DFT results

formula  space group  theory  result
OsAsP  Pmn21  r2SCAN with spin-orbit coupling  valence-band-edge spin splitting calculated with r²SCAN 10 meV; CBM spin splitting (r2SCAN) 28 meV; r2SCAN VBM valley splitting 10 meV
Tl2ZnAlTe5  Imm2  r2SCAN+rVV10  formation energy with respect to competing phases 76 meV atom⁻¹; electronic DOS g(EF) 0.11 per eV per atom